DFT results

## CaLa2Te4 (I-42d)
HSE results
theoretical band gap: 1.83 eV